Calculated properties

Q: What does DD-r²SCAN give for Sc on Si's site next to vanadium (V, which isn't a vacancy) on Si's site in 4H-SiC in P63mc (on the quasi-cubic site of Si and the quasi-cubic site of Si, net spin 1 μB at charge +1 and 0 μB at charge 0, in a metastable form at charge 0) (remark: such values missed their lab check)?
A: The E<sub>rel</sub> (q = +1, from the q = 0 geometry) is 0.38 eV, the Huang–Rhys factor on the q = +1 potential energy surface, starting from the q = 0 structure is 6.5, the effective mode energy in charge state +1, one-dimensional +1/0 configuration coordinate is 50 meV, the E<sub>rel</sub> (q = 0, from the q = +1 geometry) is 0.47 eV, the Huang–Rhys factor on the q = 0 potential energy surface, starting from the q = +1 structure is 8.0 and the effective mode energy in charge state 0, one-dimensional +1/0 configuration coordinate is 53 meV.